First-principles data

RPBE gives methyl alcohol adsorbed on an uncovered aluminum (111) surface (molecularly adsorbed at 0.91 per nm²) a min. d(O–Al), adsorbate O to surface Al of 2.20 Å.